Computed values

At the HSE06+D3(BJ) level, Ti$_{3}$TeSe$_{5}$ in P31m shows a calculated VBM–CBM gap of 0.00 eV.

According to DFT-HSE06, LaGaOTe$_{2}$ in Pca2$_{1}$ has a calculated VBM–CBM gap of 1.33 eV.

According to DFT-HSE06, BaPtGaSn$_{2}$ in I4mm has a calculated VBM–CBM gap of 0.00 eV.

According to DFT-PBEsol, Ta$_{2}$Mo$_{2}$CN in Imm2 has a calculated VBM–CBM gap of 0.00 eV.

According to DFT (LDA), ordered CuGa$_{0.5}$Al$_{0.5}$Se$_{2}$ in I$\bar{4}$ has a calculated VBM–CBM gap of 0.56 eV. Measurements on CuGa0.5Al0.5Se2 (alloy) find a band gap of 2.21 eV (single crystal, 10 K, from A exciton series, wavelength-modulated reflectivity).

At the DFT-HSE06 level, ThTlInF$_{6}$ in P$\bar{6}$ (-1.5% biaxial strain parallel to (0001)) shows a calculated VBM–CBM gap of 3.40 eV.

According to optB88-vdW, ordered In$_{0.25}$Al$_{0.75}$N in Pm (-2% biaxial strain parallel to (010)) has a calculated VBM–CBM gap of 2.50 eV.

According to DFT-HSE06, Ge3S2BrCl in Cm has a calculated VBM–CBM gap of 1.25 eV.